## a-InGaZnO (In:Ga:Zn = 1:4:1), Ga atom (bonded to 4 O at 1.81 to 1.87 Å) (the higher in coupling of 2 such), defect-free quenched configuration #5
LAK on r2SCAN geometries results
remark: such values missed their lab check; a learned potential made the glass
NQCC C_Q for Ga-71: 11.3 MHz

## AlH3(N(CH3)3) adsorbed on Ru(0001) precovered with 3.1 Me-amd per nm², 1.59 nm² cell, Me-amd: N,N'-dimethylacetamidinate
optB88-vdW//rev-vdW-DF2 results
remark: the same calculation in rev-vdW-DF2 missed its lab check on clean surfaces
E$_{ad}$ (negative = bound): -2.12 eV

## amorphous indium zinc oxide (In:Zn = 2:1 in atomic ratio) with interstitial hydrogen, structure 5, 168 atoms per cell, E$_{F}$ = E$_{C}$, μ = ½E(H$_{2}$)
HISS results
remark: a learned potential made the glass; not checked against measurements
minimum E$_{form}$ over sites (q = -1, non-hydride structures omitted at q = -1): 0.20 eV

## isolated Co(ads) at step B (triangular microfacet) of Ag(111)
PBEsol results
remark: the same calculation in r2SCAN+rVV10 missed its lab check on barriers
terrace hopping barrier, upper terrace: 0.073 eV
activation energy for adatom hopping along the foot of the step: 0.345 eV
step-descent barrier by hopping, from the upper step edge: 0.552 eV
Ehrlich–Schwoebel barrier for hopping (step-descent saddle energy minus terrace saddle energy): 0.465 eV
energy barrier for an adatom at the upper step edge to descend by exchange with a step-edge atom: 0.086 eV
E$_{ES}$ (exchange), descent saddle relative to terrace saddle: -0.001 eV

## clean NiSi(010) surface (indexed in Pnma with b as the shortest axis), B atom (bonded to 3 C, and to Si and Ni of the surface) of intact adsorbed BMe3, areal coverage of 0.89 per square nanometer
r2SCAN on r2SCAN+rVV10 geometries results
remark: the thin slab distorts; the surface is metastable, as it has a lower form
Bader effective charge of boron in the ground state: 1.51 e
Bader charge of B with the core hole (hole charge included): -0.28 e
increase in the adsorbate's Bader electron population with the core hole (an overestimate of the charge transfer): 1.00

## (In, Lu) co-doped layered hexagonal AlN with 8.33% In and 8.33% Lu on the cation sites, layers held flat, fully relaxed Al$_{40}$In$_{4}$Lu$_{4}$N$_{48}$ supercell, one special quasi-random structure
r2SCAN+rVV10 results
volume per cation: 21.21 Å3
ratio of lattice constants c/a: 1.276

## WC (P$\bar{6}$m2, no. 187), vacancy-assisted Ge migration, substitutional on the C site, paired with V_C
PBEsol on r2SCAN geometries results
remark: not checked against measurements; activation energies built on it missed their lab check
barrier to migration parallel to the (001) plane: 3.55 eV
upper bound on the barrier to 3D long-range migration, E$_{m}$: 6.13 eV
energy of the highest solute–vacancy exchange transition state above the lowest-energy solute–vacancy pair: 3.06 eV

## oxygen vacancy with N added, close to the interface between SiO$_{2}$ and Si(001) (model 3), at a depth of 5.6 Å in amorphous SiO$_{2}$ from interface 1
HSE06 results
remark: one site in one model; shallow levels aren't counted
single stable charge state over the full range of E$_{F}$ in the Si gap: -1 e

## reaction MoO2(acac)2* → MoO2(CH3C(O)CC(CH3)O)(acac)* + H* on Mo(110) precovered with 9.1 O per nm², 1.75 nm² cell, acac: acetylacetonate
harmonic transition-state theory on r2SCAN+rVV10//rev-vdW-DF2 results
remark: the same calculation in rev-vdW-DF2 missed its lab check on clean surfaces' barriers; the barrier may be too high, as the path starts above the reactants' lowest state; may be too fast, as any rise to the separated fragments isn't counted
200 °C forward rate constant, log10(k/s⁻¹): 0.1
300 °C forward rate constant, log10(k/s⁻¹): 2.4
400 °C forward rate constant, log10(k/s⁻¹): 4.0
log10(reaction probability per collision from the gas) at 300 °C, site blocking by the layer ignored: 0.0

## SiH2I2 adsorbed on Co/Si-terminated CoSi(100) precovered with 4.3 PF3 per nm², 1.17 nm² cell
r2SCAN+rVV10//rev-vdW-DF2 results
remark: the same calculation in rev-vdW-DF2 missed its lab check on clean surfaces; the slab's lower magnetic state isn't used
E$_{ad}$ (negative = bound): -1.05 eV

## a shorted capacitor of polar (Pca21) ZrO2 (111) between Ru(0001) electrodes, 6 cation planes thick, hcp Ru strained to fit the film, abrupt single-domain model, polarization counted from cubic fluorite, with 1/2 O added and 1/2 H added for each outermost cation at its top interface, polarized away from the top interface, planes counted from the interface that the polarization points away from
r2SCAN+rVV10 results
remark: not checked against measurements
layer-projected DOS at the Fermi energy, cation layer 1: 0.012 per eV per cation
layer-projected DOS at the Fermi energy, cation layer 2: 0.00062 per eV per cation
layer-projected DOS at the Fermi energy, cation layer 3: 4.7e-05 per eV per cation
layer-projected DOS at the Fermi energy, cation layer 4: 0.00026 per eV per cation
layer-projected DOS at the Fermi energy, cation layer 5: 0.0048 per eV per cation
layer-projected DOS at the Fermi energy, cation layer 6: 0.099 per eV per cation

## HfSiO4 (I41/amd), interstitial Fe
r2SCAN results
iron Bader net charge at a total defect charge of +2: 1.38 e
iron Bader net charge at a total defect charge of +1: 0.93 e
iron Bader net charge at a total defect charge of 0: 0.46 e
iron Bader net charge at a total defect charge of -1: 0.06 e
iron Bader net charge at a total defect charge of -2: -0.49 e